{"formula": "H6SiC2P2O6", "sg": "R-3", "xc": "r2SCAN+rVV10", "calculated electronic band gap [eV]": 5.63}
{"formula": "ThCoNiGa2", "sg": "P4/nmm", "xc": "LDA", "calculated electronic band gap [eV]": 0.00}